crystal; space group; system; theory; remark; result
amorphous phase of Ga2O3; -; reaction Ga-O + HCl → Ga-Cl + H-O of one molecule with one Ga-O bond, bond selected as typical, Ga–O distance 1.85 Å, first shell of 4 O for the attacked Ga and 3 Ga for the leaving O, Ga–O–Ga angles involving the bond 113°, 130°; PBE0-D3(BJ) on r2SCAN+rVV10 geometries; "a learned potential made the glass; the molecule falls apart with no barrier; the attacked bond doesn't fully break"; calculated HOMO–LUMO gap of the product cell at Γ 4.53 eV
zinc blende gallium(III) phosphide; -; pair made of Te at the P position and a missing P atom, charge +2, atom: Te with 4 Ga at 2.63 to 2.82 Å, part of the defect; r2SCAN; -; net Bader charge on Te in the ground state -0.47 e
aqueous [VCl2(OH)2(H2O)2]⁻; -; octahedral, triplet; B3LYP-D4/C-PCM with 12 explicit outer waters; -; "average bond distance r(V–Cl) 2.488 angstrom; average V–O distance to the hydroxo ligands 1.901 angstrom; d_avg(V–OH₂) 2.143 angstrom; number of hydrogen bonds donated to outer-sphere water molecules 5; number of hydrogen bonds accepted from outer-sphere water molecules 10"
wurtzite aluminum nitride; -; Pt at the Al position, charge +2, spin 1/2, about Cs symmetry, nucleus: Pt with 4 N at 1.97 to 2.03 Å, part of the defect and with the most spin; r2SCAN on HSE06 geometries; "transition-metal guests' couplings missed their lab check; the orbital term is left out, and may be large; in a test radical the isotropic part was over 25% off the all-electron value"; anisotropic ¹⁹⁵Pt hyperfine coupling constant b (A∥ = a + 2b) 261 MHz
Zr–O bond cleavage in Zr(OH)3-OZr(OH)3 (a cluster model of ZrO2) by H3PO4 in aqueous solution; -; with 3 extra explicit water molecules and 1 M etchant, route where the new group first attaches to the metal; PBE0-D3(BJ)/SMD//B3LYP-D4; "this method missed its lab check; includes the metal's uptake of water; the metal may hold too few waters; forms with a further bridge, which can be much lower, were left out"; Gibbs free energy of the product complex relative to the separated reactants at 25 °C -91.0 kJ mol⁻¹
chlorine substituted for silicon at the coincidence interface between silicon-terminated CoSi2(111) and nitrogen-terminated WC-structured TaN(0001); -; substituting on the most compressed Si site, one solute atom per 0.86 nm², matched at 7:12 surface cells, rotated by 10.9°, TaN strained by -2.2% and -2.2%; r2SCAN; "not checked against measurements; an idealized interface, with no sites tried inside the TaN; a lower structure may exist; the clean interface may be only metastable; the solute relaxes over 1 Å off that site"; E_seg relative to a substitutional site in bulk CoSi2 (negative if bound) 1.01 eV
purple gold; Fm-3m; solute Na atoms, chemical potentials bounded by the elemental phases or spontaneous vacancy formation, competing compounds not considered; optB86b-vdW on r2SCAN geometries; the same calculation in r2SCAN missed its lab check; "equilibrium activation energy Q for diffusion via Al vacancies in the Au-rich limit, measured from its lowest-energy site 1.78 eV; activation energy for Al-vacancy-mediated diffusion at equilibrium under Al-rich conditions, referenced to the most stable site 2.44 eV"
HZO; Pc; pair made of N at the O position and Y at the Hf position, polar orthorhombic phase, Hf and Zr in alternate (001) planes, charge +3, spin 1/2, on the O site with 2 Hf and 1 Zr at a mean 2.11 Å, about C1 symmetry, nucleus: Zr with 6 O at 1.99 to 2.24 Å and 1 N at 2.26 Å, 2.26 Å from the atom with the most spin; DD-PBE0 on HSE06 geometries; "the isotropic part is numerically unsure by about 3 MHz; the isotropic part lacks core polarization"; ⁹¹Zr Fermi contact term A_iso 11.4 MHz
monoclinic ZrO2; P21/c; Ru on Zr's site, charge 0, spin 1, about C1 symmetry, nucleus: O with 3 Zr at 2.07 to 2.15 Å, 2.8 Å from the atom with the most spin; r2SCAN on HSE06 geometries; in a test radical the isotropic part was over 25% off the all-electron value; "isotropic part of the ¹⁷O hyperfine tensor -6.38 MHz; electron–nuclear dipolar coupling constant T for ¹⁷O (A∥ = A_iso + 2T) -2.40 MHz"
organosilicate glass (SiCOH) with one methyl group to each Si (modelled as Si22C22O33H66); -; reaction Si-O + H2S → Si-SH + H-O of one molecule with one Si-O bond, lowest found in a search over such bonds; r2SCAN+rVV10; "barely checked against measurements; the glass is a bond-switching model; probably about 0.2 eV too low, to judge by coupled cluster on molecules"; transition state energy E_TS (referenced to the free gas and pristine glass) 1.32 eV
zircon-type hafnium orthosilicate; -; pair made of Ti at the Hf position and an interstitial H atom, charge state 0, C1 symmetry; HSE06 at r2SCAN's lattice; -; "d(H–O) at the defect 0.981 angstrom; H···O distance from the defect H atom to the nearest acceptor it points toward 2.055 angstrom"
interstitial H2O (molecular or as 2 OH) in a-In-Ga-Zn-O with In:Ga:Zn = 1:4:1; -; mean over sites next to voids; r2SCAN; "a learned potential made the glass; not checked against measurements, and a related check on crystals missed"; total energy of the two-hydroxyl configuration minus that of the molecular configuration -0.27 eV
a Ga vacancy with added 2 H near the interface of amorphous Al2O3 on amorphous InGaZnO4; -; 2.2 Å into the amorphous InGaZnO4 from interface 1; HISS; "one site in one model; an unsure charge correction; the passivant doesn't stay bonded at the defect; includes a wider rearrangement of the stack; not checked against measurements"; "passivation energy gain relative to 2 free H atoms (positive = bound), for charge -1 both with and without the added atoms 9.00 eV; total binding energy with respect to 2 isolated H atoms (positive = stable), Fermi level at the a-InGaZnO4 conduction band edge 6.69 eV"
Si3Ge (P-4m2) with Pb on 12.5% of the Ge sites (1.5×10²¹ cm⁻³); -; ordered alloy, periodic array of neutral dopants, at the undoped r2SCAN lattice, no spin-orbit coupling; r2SCAN; not checked against measurements; "conduction electron group velocity as a fraction of the undoped band's at the filling level for one electron per dopant atom, corrected for folding by the dopant superlattice 1.02; Bloch spectral weight of the unfolded CB where E_F would lie if each dopant donated one electron 97 %; Pb character of the conduction band at the Fermi level corresponding to one electron per dopant 5.5 %; site-projected conduction-band weight (replaced atom, before doping, at the level reached with one electron per dopant) 4.4 %"
first intermediate for Si-O bond breaking with aqueous H2PO4⁻ as the etching species (SiO2 represented by the Si(OSiH3)2(OH)-OH cluster); -; "3 further explicit waters, etchant at 1 mol/L, associative path; at this point: adduct"; B3LYP-D4/C-PCM; -; Si–O_LG distance (LG: leaving group) 1.656 angstrom
gaseous Sb(NEtMe)2(OH); -; name: bis(ethylmethylamido)(hydroxo)antimony; binary-encounter-Bethe (BEB) theory on Hartree-Fock orbitals with an ωB97M-V threshold; not checked against measurements; "electron-impact total ionization cross section (TICS) at 50 eV 24.2 Å²; electron-impact total ionization cross section (TICS) at 70 eV 25.9 Å²; electron-impact total ionization cross section (TICS) at 100 eV 25.4 Å²; electron-impact total ionization cross section (TICS) at 200 eV 20.2 Å²; electron-impact total ionization cross section (TICS) at 500 eV 11.9 Å²; electron-impact total ionization cross section (TICS) at 1000 eV 7.22 Å²"
3C-SiC; F-43m; Co on Si's site, 3C polytype, charge -2, spin 3/2, about Td symmetry, nucleus: C with 4 Si at 1.88 to 1.89 Å, 5.66 Å from the atom with the most spin, mean of 4 alike; r2SCAN on HSE06 geometries; -; site spin magnetisation (Voronoi-cell integration) 0.001 electrons
amorphous indium gallium zinc oxide with an atomic ratio of In:Ga:Zn = 3:2:1; -; "O atom (bonded to 3 In and 1 Ga; 3.72 Å from the defect) at interstitial H (charge -1; as H on metal; nearest metals In at 1.8 Å, In at 2.2 Å, Zn at 2.8 Å, In at 3.2 Å and Ga at 3.4 Å)"; r2SCAN; "such values missed their lab check; a learned potential made the glass; usually not the lowest form at this charge"; "¹⁷O C_Q 3.32 MHz; electric field gradient asymmetry parameter 0.88"
germanium; P6_3/mmc; hexagonal-diamond structure, in tension along [10-10], other stresses relaxed; r2SCAN; -; effective elastic modulus of the slowest sound wave at tensile strain ε = 17.5% 11.2 GPa
solid Mg(C2H12B2N)2(dme) (C2H12B2N has SMILES [BH3-][N+]([BH3-])(C)C); -; molecular crystal, space group C2/c, 4 formula units per primitive cell; rev-vdW-DF2; "this method missed its lab check on differences between like compounds; melting and decomposition are ignored; this method overstates metal-organics' vapor pressures, on average over tenfold; this functional's sublimation energies depend on the pseudopotentials"; "log10 VP (Pa, 25 °C) -6.1; log10 VP (Pa, 150 °C) 0.5; log10 VP (Pa, 200 °C) 2.1; log10 VP (Pa, 250 °C) 3.5; temperature at which the vapour pressure of the solid reaches 1 Torr 472 K"
clean Al(111); -; ordered monolayer of the alkyne C20H38 (R-C≡CH → RCC* + ½ H2, R = octadecyl), molecules packed at 4.84 per nm², 1 to a cell; rev-vdW-DF2; "this kind of calculation missed its lab check; such changes were mostly too negative; a thicker slab binds a little more weakly"; coating-induced work function change -1.45 eV
dissociation step *SiH2OCH(CH3)2 → *CH3CH(CH3)O + *SiH2 on the (0001) facet of Ti5Si3 terminated by both Si and Ti; -; -; harmonic transition-state theory on optB88-vdW//rev-vdW-DF2; "the same calculation in rev-vdW-DF2 missed its lab check on barriers; the program warned about an electronic state; the barrier may be too low, as DFT didn't follow the whole path"; "log₁₀ of the forward rate constant k_f (s⁻¹) at 200 °C 8.2; log₁₀ of the forward rate constant k_f (s⁻¹) at 300 °C 9.1; log₁₀ of the forward rate constant k_f (s⁻¹) at 400 °C 9.7; common logarithm of the rate constant of the back reaction in s⁻¹ per site, at 300 °C and unit coverages 1.3"
parallel bilayer of CdI2-type ZnBr2 on GaSe sliding from AbbA BcA to AbbA CaB stacking; -; sites labeled bottom to top, uppercase for anions and lowercase for cations, strained to the same lattice parameter; LDA; not checked against measurements; peak interlayer shear stress (out of AbbA BcA stacking) 246 MPa
gaseous IrH(CH3O)Cl(CO)3; -; -; ωB97X-D3(BJ); -; μ_tot 4.43 D